Computed values

Crystal	Symmetry	System	Theory	Remark	Result
wurtzite AlN	-	O(N)–Hf(Al) center, charge +1, spin 1/2, about C1 symmetry, nucleus: N with 3 Al at 1.87 to 1.90 Å and 1 Hf at 2.10 Å, 2.1 Å from the atom with the most spin	r2SCAN on HSE06 geometries	in a test radical the isotropic part was over 25% off the all-electron value	isotropic hyperfine parameter A_iso of ¹⁴N 15.5 MHz; ¹⁴N anisotropic hyperfine constant b (A∥ = a + 2b) 1.96 MHz
wurtzite GaN	-	K(Ga) defect, charge 0, spin 1, about Cs symmetry, nucleus: N with 3 Ga at 1.94 to 1.96 Å and 1 K at 2.35 Å, with the most spin, mean of 2 alike	PBEsol on HSE06 geometries	-	isotropic hyperfine parameter A_iso of ¹⁴N 9.22 MHz; ¹⁴N anisotropic hyperfine constant b (A∥ = a + 2b) 14.1 MHz; ¹⁴N quadrupole coupling constant e²qQ/h 1.89 MHz; integrated spin magnetization in the atom's Voronoi volume 0.600 electrons
BN	F-43m	Mg on B's site next to a vacancy of B, charge -1, spin 1/2, about C1 symmetry, nucleus: N with 3 B at 1.51 to 1.53 Å, with the most spin	r2SCAN on HSE06 geometries	the ground state is unsure; in a test radical the isotropic part was over 25% off the all-electron value	isotropic hyperfine parameter A_iso of ¹⁴N 52.3 MHz; ¹⁴N anisotropic hyperfine constant b (A∥ = a + 2b) 29.4 MHz
beta-Si3N4	-	Rh(i) defect, charge 0, spin 1/2, about C1 symmetry, nucleus: N with 3 Si at 1.75 Å and 1 Rh at 2.38 Å, 2.38 Å from the atom with the most spin	r2SCAN on HSE06 geometries	in a test radical the isotropic part was over 25% off the all-electron value	isotropic hyperfine parameter A_iso of ¹⁴N 6.41 MHz; ¹⁴N anisotropic hyperfine constant b (A∥ = a + 2b) 1.73 MHz